rhombohedral SbI3 in R-3 was studied in r2SCAN+rVV10 (remark: without LO-TO splitting), where its maximum zone-center phonon frequency (no LO-TO splitting) equals 165 1/cm. As measured, it has a highest zone-centre phonon of 177 cm⁻¹ (powder, Au mode, dispersed in Nujol, infrared absorption).
antifluorite Ca2Si was studied in HSE06 (remark: without LO-TO splitting), where its maximum zone-center phonon frequency (no LO-TO splitting) equals 225 1/cm.
Within r2SCAN, CuPPtS2 in Cmc21, #36 (remark: without LO-TO splitting) is found to have a maximum zone-center phonon frequency (no LO-TO splitting) of 481 1/cm.
Within HSE06, Cu2S in Cmcm, #63 (remark: without LO-TO splitting) is found to have a maximum zone-center phonon frequency (no LO-TO splitting) of 402 1/cm.
LiLaO(OH)2 in P21 was studied in HSE06 (remark: without LO-TO splitting), where its maximum zone-center phonon frequency (no LO-TO splitting) equals 3795 1/cm.
O3P2 in Fdd2, #43 was studied in HSE06 (remark: without LO-TO splitting), where its maximum zone-center phonon frequency (no LO-TO splitting) equals 1028 1/cm.
Within r2SCAN, HfTi2S6 in P21/m (remark: without LO-TO splitting) is found to have a maximum zone-center phonon frequency (no LO-TO splitting) of 372 1/cm.
Within r2SCAN, NaCN2H in Pbcm (remark: without LO-TO splitting) is found to have a maximum zone-center phonon frequency (no LO-TO splitting) of 3458 1/cm.